formula  case  theory  remark  estimated outward kinetic energy of the ejected Br atom after a recoil of 5.902 eV [eV]  estimated outward kinetic energy of the ejected Br atom after a recoil of 7.37 eV [eV]
initially bare monoclinic HfO2(-111), then modified (added HBr: 0.8 per nm²)  recoil ejection of Br from the surface, kick along the outward normal to the Br atom, which has 3 Br-Hf bonds to the surface and is outermost, 1.31 nm² cell at 0 K  r²SCAN molecular dynamics  not checked against measurements  0.41  1.86